{"compound": "titanium telluride (Ti5Te4)", "space_group": "I4/m, tetragonal", "system": "(310) surface plane", "method": "r2SCAN+rVV10", "surface energy [J/m²]": 0.62}
{"compound": "Zr5Sb3P", "space_group": "P63/mcm, hexagonal", "system": "(10-11) surface plane", "method": "r2SCAN meta-GGA", "surface energy [J/m²]": 1.17}
{"compound": "Ta3Co5 intermetallic", "space_group": "R-3m, rhombohedral", "method": "r2SCAN meta-GGA", "bulk modulus [GPa]": 223}
{"compound": "barium cobalt oxide (BaCoO2)", "space_group": "P3121, trigonal", "system": "native oxygen interstitial (O_i)", "method": "r2SCAN+U", "binding energy of one added O atom [eV]": 1.61, "volume that one added O atom takes up [Å³]": 2.7, "change of the cell's net moment with one O atom added [μB]": 0.00}